First-principles data

| compound | space group | theory | volume per atom [Å³/atom] |
|---|---|---|---|
| LiEu2CuSb2 | P-6m2 | r2SCAN | 25.4 |
| Cs3FeO3 | C2/m | r²SCAN+U | 23.5 |